Compound & Symmetry & System & Method & out-of-plane (c-axis) ρλ product [10⁻¹⁶ Ω m²] \\
\hline
PdAlO2 & R-3m, rhombohedral & - & DFT (r2SCAN) & 329.4 \\
MgCu2Zn & P4/mmm & - & DFT (PBEsol) & 7.818 \\
Ti2PtN & R-3m, rhombohedral & using the Ti2RhN cell parameters & DFT (r2SCAN) & 48.98 \\
HfMo2C2N & P3m1, trigonal & - & DFT (PBEsol) & 151.0 \\